| crystal | case | method | ⁷³Ge NQCC (eQV_zz/h) [MHz] | spin-up minus spin-down electron count in the atom's Voronoi cell [electrons] |
|---|---|---|---|---|
| rutile GeO2 | Ag_Ge, charge -1, spin 1, about D2h symmetry, nucleus: Ge with 6 O at 1.82 to 1.92 Å, 3.46 Å from the atom with the most spin, mean of 4 alike | DD-PBE0 on HSE06 geometries | 30.5 | 0.002 |